{"formula": "single B-for-Si substitution in the top atomic layer of the Si-terminated (112) facet of tetragonal-phase MoSi2", "case": "off-site relaxation of B", "xc": "BEEF-vdW on rescaled rev-vdW-DF2 geometries", "remark": "the same calculation in rev-vdW-DF2 missed its lab check on pure metals", "formation energy of substitutional B at the Si site relative to BH3(g) − 3/2 H2(g) and Si(s) [eV]": -0.37, "segregation energy relative to the equivalent site 4.4 Å below the surface (negative if this site is favored) [eV]": -1.30}
{"formula": "Ta_Sc in Al3Sc(111) (Al/Sc-terminated, site depth 0.2 Å)", "xc": "rev-vdW-DF2", "remark": "this method missed its lab check on pure metals", "Ta_Sc defect formation energy with chemical potentials from solid Ta and solid Sc [eV]": 0.63, "segregation energy relative to the equivalent site 4.9 Å below the surface (negative if this site is favored) [eV]": -0.35}
{"formula": "Mo(110) with one Mo atom 2.1 Å below the surface replaced by Sn", "xc": "rev-vdW-DF2", "remark": "this method missed its lab check on pure metals", "substitutional energy of Sn at the Mo site (reference states: crystalline α-Sn and Mo) [eV]": 0.90, "segregation energy relative to the equivalent site 4.4 Å below the surface (negative if this site is favored) [eV]": 0.24}
{"formula": "one Ta-for-Si substitution 1.5 Å deep in IrSi(011) with Si termination", "case": "lattice constants ordered b < a < c", "xc": "rev-vdW-DF2", "remark": "this method missed its lab check on pure metals; a whole plane shifted sideways, so it may depend on the slab's size", "Ta_Si defect formation energy with chemical potentials from solid Ta and solid Si [eV]": 1.00}
{"formula": "Hf_Ru in the first atomic plane of stepped Ru(10-15)", "xc": "RPBE on rescaled rev-vdW-DF2 geometries", "remark": "the same calculation in rev-vdW-DF2 missed its lab check on pure metals", "Hf_Ru defect formation energy with chemical potentials from solid Hf and solid Ru [eV]": -1.63, "segregation energy relative to the equivalent site 3.9 Å below the surface (negative if this site is favored) [eV]": -0.77}
{"formula": "one Rh-for-Si substitution 6.1 Å deep in CoSi2(111) with Si termination", "xc": "BEEF-vdW on rescaled rev-vdW-DF2 geometries", "remark": "the same calculation in rev-vdW-DF2 missed its lab check on pure metals; the thin clean slab is slightly more stable with its upper planes slid", "Rh_Si defect formation energy with chemical potentials from solid Rh and solid Si [eV]": 0.29}
{"formula": "one Pt-for-Al substitution 4.0 Å deep in Al3Ti(110) with Al termination", "case": "off-site relaxation of Pt", "xc": "rev-vdW-DF2", "remark": "this method missed its lab check on pure metals", "Pt_Al defect formation energy with chemical potentials from solid Pt and solid Al [eV]": -0.05}
{"formula": "P_Al in RuAl(110) (Al/Ru-terminated, site depth 4.2 Å)", "xc": "BEEF-vdW on rescaled rev-vdW-DF2 geometries", "remark": "the same calculation in rev-vdW-DF2 missed its lab check on pure metals", "formation energy of substitutional P at the Al site relative to PH3(g) − 3/2 H2(g) and Al(s) [eV]": -0.21}
{"formula": "Cl in place of one Rh atom 4.0 Å below the Rh(110) surface", "xc": "RPBE on rescaled rev-vdW-DF2 geometries", "remark": "the same calculation in rev-vdW-DF2 missed its lab check on pure metals", "substitution energy ΔE_sub (Cl source: HCl gas minus 0.5 H2, Rh sink: solid Rh) [eV]": 3.83, "segregation energy relative to the equivalent site 5.2 Å below the surface (negative if this site is favored) [eV]": -0.01}
{"formula": "one Sn atom filling a single Ta vacancy 4.0 Å beneath the Al-terminated (110) facet of Al3Ta", "case": "off-site relaxation of Sn", "xc": "r2SCAN+rVV10 on rescaled rev-vdW-DF2 geometries", "remark": "the same calculation in rev-vdW-DF2 missed its lab check on pure metals", "substitutional energy of Sn at the Ta site (reference states: crystalline α-Sn and Ta) [eV]": 3.22}
{"formula": "As in place of one Si atom 2.1 Å below the Sc-terminated ScSi(010) surface", "case": "axes c < a < b", "xc": "rev-vdW-DF2", "remark": "this method missed its lab check on pure metals", "formation energy of substitutional As at the Si site relative to AsH3(g) − 3/2 H2(g) and Si(s) [eV]": -1.14, "segregation energy relative to the equivalent site 5.4 Å below the surface (negative if this site is favored) [eV]": -0.01}
{"formula": "Cl in place of one Ti atom in the top plane of the Si/Ti-terminated C54-TiSi2(131) surface", "case": "axes a < b < c, Cl relaxes off the site", "xc": "r2SCAN+rVV10 on rescaled rev-vdW-DF2 geometries", "remark": "the same calculation in rev-vdW-DF2 missed its lab check on pure metals; metastable, as the impurity lies lower away from the site", "substitution energy ΔE_sub (Cl source: HCl gas minus 0.5 H2, Ti sink: solid Ti) [eV]": 0.64}
{"formula": "As in place of one Ni atom 4.4 Å below the Ni-terminated δ-Ni2Si(100) surface", "case": "axes b < a < c", "xc": "r2SCAN+rVV10 on rescaled rev-vdW-DF2 geometries", "remark": "the same calculation in rev-vdW-DF2 missed its lab check on pure metals; the clean slab may be magnetic", "substitutional formation energy E_f (μ_As from gaseous AsH3 minus 3/2 H2, μ_Ni from ferromagnetic solid Ni) [eV]": 2.42}
{"formula": "one Mo atom filling a single Ni vacancy 0.7 Å beneath the Si-terminated (111) facet of NiSi2", "xc": "r2SCAN+rVV10 on rescaled rev-vdW-DF2 geometries", "remark": "the same calculation in rev-vdW-DF2 missed its lab check on pure metals", "E_sub (Mo from Mo(s), Ni to FM Ni(s)) [eV]": 1.71, "segregation energy relative to the equivalent site 3.8 Å below the surface (negative if this site is favored) [eV]": -0.57}
{"formula": "Mo in place of one Ti atom 4.2 Å below the TiN(100) surface", "xc": "RPBE on rescaled rev-vdW-DF2 geometries", "remark": "the same calculation in rev-vdW-DF2 missed its lab check on pure metals", "Mo_Ti defect formation energy with chemical potentials from solid Mo and solid Ti [eV]": 3.07}
{"formula": "Mo-substituted W(100) (one host atom replaced in the top layer)", "xc": "r2SCAN+rVV10 on rescaled rev-vdW-DF2 geometries", "remark": "the same calculation in rev-vdW-DF2 missed its lab check on pure metals", "Mo_W defect formation energy with chemical potentials from solid Mo and solid W [eV]": -0.44, "segregation energy relative to the equivalent site 4.6 Å below the surface (negative if this site is favored) [eV]": -0.39}
{"formula": "Ga_Al in CoAl(110) (Al/Co-terminated, site depth 4.1 Å)", "xc": "rev-vdW-DF2", "remark": "this method missed its lab check on pure metals", "formation energy of substitutional Ga at the Al site relative to GaH3(g) − 3/2 H2(g) and Al(s) [eV]": -0.85}
{"formula": "W_Si defect at a site 2.1 Å beneath the Ru/Si-terminated (110) surface of CsCl-structured RuSi", "xc": "r2SCAN+rVV10 on rescaled rev-vdW-DF2 geometries", "remark": "the same calculation in rev-vdW-DF2 missed its lab check on pure metals", "W_Si defect formation energy with chemical potentials from solid W and solid Si [eV]": 1.68, "segregation energy relative to the equivalent site 4.2 Å below the surface (negative if this site is favored) [eV]": -0.57}
{"formula": "Zn in place of one Al atom in the top plane of the Al(111) surface", "xc": "BEEF-vdW on rescaled rev-vdW-DF2 geometries", "remark": "the same calculation in rev-vdW-DF2 missed its lab check on pure metals", "Zn_Al defect formation energy with chemical potentials from solid Zn and solid Al [eV]": -0.05, "segregation energy relative to the equivalent site 4.7 Å below the surface (negative if this site is favored) [eV]": -0.19}
{"formula": "zinc replacing one silicon atom in the topmost atomic plane of the cobalt/silicon-terminated (100) surface of CoSi", "xc": "RPBE on rescaled rev-vdW-DF2 geometries", "remark": "the same calculation in rev-vdW-DF2 missed its lab check on pure metals; the clean slab may be magnetic", "Zn_Si defect formation energy with chemical potentials from solid Zn and solid Si [eV]": 0.90}
{"formula": "Cu(100) with one Cu atom 1.8 Å below the surface replaced by Si", "xc": "RPBE on rescaled rev-vdW-DF2 geometries", "remark": "the same calculation in rev-vdW-DF2 missed its lab check on pure metals", "Si_Cu defect formation energy with chemical potentials from solid Si and solid Cu [eV]": -0.14, "segregation energy relative to the equivalent site 5.4 Å below the surface (negative if this site is favored) [eV]": 0.10}
{"formula": "Mg_Ir in the first atomic plane of stepped Ir(211)", "xc": "RPBE on rescaled rev-vdW-DF2 geometries", "remark": "the same calculation in rev-vdW-DF2 missed its lab check on pure metals", "Mg_Ir defect formation energy with chemical potentials from solid Mg and solid Ir [eV]": -1.72, "segregation energy relative to the equivalent site 4.6 Å below the surface (negative if this site is favored) [eV]": -1.23}
{"formula": "substitutional lithium on an tantalum site in a-Ta2N", "case": "average over sites", "xc": "RPBE on r2SCAN geometries", "remark": "not checked against measurements; a learned potential made the glass", "E_sub with μ_Li and μ_Ta set to the bulk elements [eV]": 0.32}
{"formula": "Pt(111) with one Pt atom 4.6 Å below the surface replaced by Ta", "xc": "RPBE on rescaled rev-vdW-DF2 geometries", "remark": "the same calculation in rev-vdW-DF2 missed its lab check on pure metals", "Ta_Pt defect formation energy with chemical potentials from solid Ta and solid Pt [eV]": -3.57}